First-principles data

Crystal  Space group  Theory  Remark  Magnetic moment [μ_B/atom]
Ho5CuS4  C2/m, no. 12  r2SCAN  4f moments left out  0.0
Sc2V4O9  C2/c  r²SCAN+U  -  0.0
Sm2Pd2Cd  P4/mbm, no. 127  r²SCAN+rVV10  4f moments left out  0.0
BaBiHf7O16  P1, no. 1  r2SCAN  -  0.0